Computed values

RPBE predicts that a Cl dopant on a Lu site in cubic LuAl3 in Pm-3m (remark: not checked against measurements) has a formation energy above that of the most favorable Cl site, at the Al-rich extreme where the formation energy of a native defect falls to zero of 0.00 eV, a formation energy above that of the most favorable Cl site, at the Lu-rich extreme where the formation energy of a native defect falls to zero of 2.83 eV and a formation energy relative to the most stable Cl site, at the midpoint of the chemical potential range of 1.17 eV.